DFT results

Compound; System; Functional; Remark; Result
clean Si(001)-2×1, strained by +1.5% in its plane; reaction Bi (adatom) + Si (top layer) → Bi (top layer) + Si (adatom) (incorporation of an adatom), 2.44 nm² cell; rev-vdW-DF2//r2SCAN+rVV10; "not checked against measurements; includes a change in the dimers' buckling and spins; includes a rearrangement of the surface"; E_inc (negative = favorable) 0.00 eV
gaseous LuI⁻; doublet, anion of: lutetium monoiodide; ωB97X-D3(BJ); more diffuse functions might bind the anion more; "Lu Hirshfeld charge -0.60 e; I Hirshfeld charge -0.40 e; Hirshfeld spin population ρ_spin(Lu) 0.99; Hirshfeld spin population ρ_spin(I) 0.01"
SiH3(NEt2) adsorbed on bare Ru(0001); coverage 0.99 per nm², reacted: split into SiC4H10N (on Ru) and 3 × H (on Ru), 2 Si-H and 1 C-H bonds opened; r2SCAN+rVV10; this method missed its lab check; reactive chemisorption energy, gas-phase reference (negative = exothermic) -4.51 eV
single rhodium atom on the (111) face of iridium; -; r2SCAN+rVV10; -; "nearest-neighbor Ir distance at the saddle point of the minimum-barrier hop 2.44 Å; elevation above the unadsorbed surface's outermost atom at the activated state of the easiest hop 1.98 Å; net atomic charge from Bader analysis at the saddle of the easiest hop 0.14 e; size of the adatom's Hirshfeld spin moment at the activated state of the easiest hop 1.05 μB"